Calculated properties

Task: estimate the PET-OMat-S (machine-learned potential) result for the (111) surface of L12 AuPd3 in Pm-3m (4.5 Å film).
Answer: γ_surf 1.21 J/m²

Task: estimate the MACE-MPA-0 (machine-learned potential) result for AlGa₂As₃(010) in Cm (18.1 Å thick film).
Answer: γ_surf 0.62 J/m²

Task: estimate the r2SCAN+D4 result for In₂CuAu₃(110) in P4mm (10.0 Å thick film) (remark: doubtful: it includes the strain energy of another functional's geometry).
Answer: γ_surf 0.65 J/m²

Q: What does optB88-vdW give for tantalum diarsenide(001) in C2/m (6.7 Å thick film) (remark: doubtful: it includes the strain energy of another functional's geometry)?
A: The γ_surf is 1.91 J/m².

Task: estimate the SevenNet-0 (machine-learned potential) result for AgMg₂(001) in I4/mmm (20.2 Å thick film).
Answer: γ_surf 0.46 J/m²

Task: estimate the PET-OMAD-S (machine-learned potential) result for CSi₃(112̄0) in R3m (8.5 Å thick film).
Answer: γ_surf 0.99 J/m²

Task: estimate the DFT (PBE) result for PbMg(112̄0) in R3̄m (7.1 Å thick film).
Answer: γ_surf 0.43 J/m²

Q: What does DFT (PBE) give for strontium boride(110) in Pm3̄m (8.9 Å thick film)?
A: The γ_surf is 2.84 J/m².

Q: What does PET-MAD-S 1.6 (machine-learned potential) give for zinc blende cadmium(II) sulfide(110) in F4̄3m (8.2 Å thick film)?
A: The γ_surf is 0.45 J/m².

Task: estimate the MACE-MPA-0 (machine-learned potential) result for VNb(100) in Cmmm (4.8 Å thick film).
Answer: γ_surf 2.22 J/m²

Task: estimate the PET-OMAD-S (machine-learned potential) result for VHfN₂(112̄0) in P6̄m2 (4.5 Å thick film).
Answer: γ_surf 2.30 J/m²

Task: estimate the DFT (PBEsol) result for cubic nickel diphosphide(001) in Pa3̄ (8.1 Å thick film).
Answer: γ_surf 1.26 J/m²

Q: What does rigid-ion Morse (force field) give for the (110) surface of anatase-type ZrO2 in I41/amd (4.3 Å film)?
A: The γ_surf is 2.71 J/m².
Experiment gives ZrO2 (monoclinic, P21/c) a mean surface energy of 2.9 J/m² (surface enthalpy, hydrated surface, averaged over facets, calorimetry on nanoparticles).

Task: estimate the PET-OMat-S (machine-learned potential) result for orthorhombic nickel monosilicide(100) in Pnma (10.3 Å thick film).
Answer: γ_surf 1.97 J/m²

Q: What does DFT (PBEsol) give for antifluorite disodium selenide(110) (4.8 Å thick film) (remark: doubtful: it includes the strain energy of another functional's geometry)?
A: The γ_surf is 0.34 J/m².

Task: estimate the RPBE result for cubic cadmium(II) selenide(110) in F4̄3m (4.3 Å thick film) (remark: doubtful: it includes the strain energy of another functional's geometry).
Answer: γ_surf 0.11 J/m²